Calculated properties

compound	symmetry	case	functional	remark	result
bcc-Mo Σ11[1-10](332) STGB with N impurities	-	interstitial solute, 4.3×10¹⁴ atoms/cm²	r2SCAN + Landauer transport	this method missed its lab check on pure metals' clean boundaries; may not be converged	specific resistance added to the clean boundary's 0.143 fΩ m²; specific resistance 1.06 fΩ m²; mean electron reflection probability 56.0 %; Landauer conductance per area 0.5298 ×10¹⁵ S/m²
isolated Mn atom on substrate-free single-layer h-BN with a 21.8° misorientation tilt boundary of pentagons and heptagons having homonuclear N-N bonds	-	-	r2SCAN+rVV10	not checked against measurements; a trap on the path costs more to leave; from below, a trap on the path costs more to leave	barrier to pass through the sheet from where it lands (from above) 0.96 eV; barrier to pass through the sheet from where it lands (from below) 0.89 eV
Y3Pd4	R-3	r2SCAN structure	HSE06 + Boltzmann transport with a constant mean free path	not checked against measurements	transverse orbital magnetoresistance Δρ/ρ (averaged over three axes, with field times mean free path at 100 T nm) 2.9 %; transverse orbital magnetoresistance Δρ/ρ (averaged over three axes, with field times mean free path at 1000 T nm) 58 %; longitudinal orbital magnetoresistance Δρ/ρ (averaged over three axes, with field times mean free path at 100 T nm) 1.5 %; longitudinal orbital magnetoresistance Δρ/ρ (averaged over three axes, with field times mean free path at 1000 T nm) 27 %
H-terminated Si0.75Ge0.25(001)-(2×1), pseudomorphically strained to Si (−1.0%)	-	reaction Ge2H6(g) + H* → GeH3* + GeH4(g) (exchange with a surface group; the molecule's Ge atom gives one of its own H atoms to the leaving group, and takes the surface's) at a surface Si atom, periodic surface cell, 2.36 nm²	r2SCAN+rVV10	not checked against measurements; one random arrangement of the alloy; the saddle covers only part of the step	activation barrier (from the adsorbed state) 1.63 eV; transition-state energy (relative to the separated reactants) 1.27 eV; reverse barrier (from the adsorbed products) 1.58 eV; overall barrier (largest rise from any state to a later one, desorption included) 1.63 eV
aqueous acid attack by H3O⁺ on cluster-modeled low-k organosilicate (Si(CH3)(OH)2-OSi(OH)3) with hydrolytic Si-O bond rupture	-	3 added explicit waters, c(etchant) = 1 mol/L, direct no-adduct path instead of the lowest path located	PBE0-D3(BJ)/SMD//B3LYP-D4	this method missed its lab check; probably too high, as the hydronium must stay beside the bond	Gibbs energy barrier at 25 °C (largest rise from the reactants or any minimum reached first) 97.8 kJ/mol
adsorbed layer of Cl atoms on Al/Co-terminated CoAl(110)	-	cell cross-section 0.91 nm^2	optB88-vdW//rev-vdW-DF2	not checked against measurements	mean formation energy per adsorbate (1.1 per nm², against Cl2(g)) -2.38 eV; mean formation energy per adsorbate (3.3 per nm², against Cl2(g)) -2.42 eV; mean formation energy per adsorbate (4.4 per nm², against Cl2(g)) -2.45 eV; mean formation energy per adsorbate (6.6 per nm², against Cl2(g)) -2.25 eV; mean formation energy per adsorbate (7.7 per nm², against Cl2(g)) -2.15 eV; mean formation energy per adsorbate (8.8 per nm², against Cl2(g)) -2.11 eV
Sb_4 on β-Mo2N-structured tetragonal W2N(001), bare surface	-	not reacted with the substrate	PBEsol	the same calculation in r2SCAN+rVV10 missed its lab check; the surface is metastable, as it has a lower form	energy of the heaped or upright form less the flat-lying form 3.17 eV
reaction Ni(acac)2* → Ni(CH3C(O)CC(CH3)O)(acac)* + H* on Al/Ni-terminated NiAl(110) precovered with 1.2 acac per nm²	-	1.64 nm² cell, acac: acetylacetonate	optB88-vdW//rev-vdW-DF2	the same calculation in rev-vdW-DF2 missed its lab check on clean surfaces' barriers	activation barrier from the adsorbed reactant 1.64 eV; energy of the transition state less that on the clean surface, both relative to the gas -0.29 eV
gas-phase dissociation EtNH2 → CH3CHNH2 + H	-	parent molecule: ethylamine	CCSD(T)//ωB97X-D3(BJ)	not checked against measurements	bond dissociation energy at 0 K 3.89 eV
gaseous SnH2(thf)	-	name: dihydrido(tetrahydrofuran)tin	B2GP-PLYP-D3(BJ)//ωB97X-D3(BJ)	not checked against measurements	vertical ionization energy 7.69 eV; adiabatic ionization energy (the cation is in loosely held pieces) 6.52 eV; adiabatic electron affinity (the anion is in loosely held pieces) 0.65 eV; anion vertical detachment energy (the anion is in loosely held pieces) 1.36 eV
Cu(111) with 1.1 Cl/nm² on the terrace	-	etch step *Cu + *Cl → CuCl(g) (the Cu is an adatom, and takes Cl from the terrace), 0.88 nm^2 surface supercell	r2SCAN+rVV10	not checked against measurements	reaction energy (to the separated products) 2.85 eV; reaction energy (to the adsorbed products, before desorption) -0.06 eV; desorption energy of the gaseous product 2.91 eV
RuSb	No. 62	-	r2SCAN + SOC	not checked against measurements	ballistic conductance per area (across the (001) plane) 0.523 ×10¹⁵ S/m²; ballistic conductance per area (across the (100) plane) 0.521 ×10¹⁵ S/m²; ballistic conductance per area (across the (010) plane) 0.679 ×10¹⁵ S/m²; ballistic conductance per area (across the (110) plane) 0.666 ×10¹⁵ S/m²; ballistic conductance per area (across the (101) plane) 0.499 ×10¹⁵ S/m²; ballistic conductance per area (across the (011) plane) 0.682 ×10¹⁵ S/m²
bare CoSi2(111), ending in a Si-Co-Si trilayer	-	B atom (bonded to 3 Cl, and to Co of the surface) of intact adsorbed BCl3, coverage 0.91 per nm²	r2SCAN ΔSCF on r2SCAN+rVV10 geometries	its lab check passed, but had no case like this; at best metastable, as a reacted form is lower	core-level B 1s binding energy (from the Fermi level, calibrated to one measured line) 191.85 eV
amorphous indium gallium zinc oxide with an atomic ratio of In:Ga:Zn = 4:2:3	-	O atom (neighbours In at 2.07 Å (which has 6 O), In at 2.08 Å (5 O), In at 2.19 Å (3 O); 3.32 Å from the defect) at an O vacancy holding one H (charge -1; as H on metal; the missing O was bonded to 3 In; nearest metals In at 1.4 Å, In at 2.1 Å, In at 2.3 Å, Zn at 2.9 Å and Zn at 3.3 Å)	HSE06 on r2SCAN geometries	such values missed their lab check; a learned potential made the glass; it may ionize in a larger cell; metals trap two of the electrons, and in HSE06 such forms are almost never as stable as charge +1; the sign means little, as η is near 1	quadrupole coupling C_Q of ¹⁷O 4.66 MHz; field-gradient asymmetry η 0.98
amorphous indium gallium zinc oxide with an atomic ratio of In:Ga:Zn = 1:3:6	-	Zn atom (bonded to 4 O; 2.70 Å from the defect) at interstitial H (charge +1; as a hydroxyl; nearest metals Zn at 2.5 Å, Zn at 2.7 Å, In at 2.7 Å, Zn at 2.7 Å and Ga at 2.8 Å)	HSE06 on r2SCAN geometries	such values missed their lab check; a learned potential made the glass; includes a lasting rearrangement of the glass	quadrupole coupling C_Q of ⁶⁷Zn -22.7 MHz
interstitial H near the a-HfO2/a-SiO2 interface	-	z = 5.5 Å into a-HfO2 (z = 0 at interface 2), nearest bonded atoms 1 O at q = +2 and 3 Hf at q = -1	HSE06	one site in one model; the H stays a proton, with its electrons on the stack's own atoms; this method missed its lab check	isotropic Hf-177 hyperfine coupling of the atom with the most spin (charge state 0) -51.1 MHz